Computed values

RbO2Cl (space group C2/c) / GAM / hole effective mass m_h* harmonically averaged over directions: 3.945 mₑ
half-Heusler NbIrGe / r²SCAN / hole effective mass m_h* harmonically averaged over directions: 0.650 mₑ
BaTeF6 (space group C2/m) / GGA-PBEsol (remark: doubtful) / hole effective mass m_h* harmonically averaged over directions: 0.982 mₑ
Al3As2Sb (space group I-4m2) / mTASK / hole effective mass m_h* harmonically averaged over directions: 0.288 mₑ
RbMgP3O6 (space group R3) / r²SCAN / hole effective mass m_h* harmonically averaged over directions: 1.726 mₑ
SrP4 (space group P2_1/c) / HLE16 / hole effective mass m_h* harmonically averaged over directions: 0.582 mₑ
Ga2AlP2As (space group Imm2) / GGA-PBEsol / hole effective mass m_h* harmonically averaged over directions: 0.242 mₑ / G_H: 47.46 GPa / Young's modulus E in the Hill approximation: 118.9 GPa / Poisson's ratio (Hill): 0.252 / estimated Vickers hardness (empirical correlation): 7.167 GPa
Ca5TeSe4 (space group Immm) / PBEsol+D3(BJ) / hole effective mass m_h* harmonically averaged over directions: 0.400 mₑ
RbNa2Sc3Se6 (space group Cm) / GGA-PBEsol (remark: doubtful) / hole effective mass m_h* harmonically averaged over directions: 0.410 mₑ
K5AgO2Te (space group P4/mmm) / GGA-PBEsol / hole effective mass m_h* harmonically averaged over directions: 1.796 mₑ / G_H: 11.22 GPa / Young's modulus E in the Hill approximation: 29.13 GPa / elastic constant C11: 43.73 GPa / elastic constant C12: 8.75 GPa / elastic constant C13: 15.26 GPa
LiTlI2 (space group Cmcm) / LDA / hole effective mass m_h* harmonically averaged over directions: 0.446 mₑ
Cu2ZrCl6 (space group R3) / rVV10 / hole effective mass m_h* harmonically averaged over directions: 2.255 mₑ / G_H: 8.19 GPa / Young's modulus E in the Hill approximation: 21.55 GPa / elastic constant C11: 37.11 GPa / elastic constant C12: 16.58 GPa